Simulation summary

Q: What does DFT (PBEsol) give for ScBiO3 [Cc] (external pressure of 5 GPa)?
A: The lattice constant a is 9.671 Å, the lattice constant b is 5.642 Å, the lattice constant c is 9.914 Å, the density is 7.796 g/cm³, the mean distance to the nearest neighbour is 2.089 Å and the shortest distance from Sc to its first shell of neighbours is 2.052 Å.